At the DFT code (rVV10) level, CAN-type SiO2 at 480 K and 6 bar (SF6 alone) shows a heat of adsorption of 63.3 kJ/mol and a barrier through the crystal of 0.787 RT.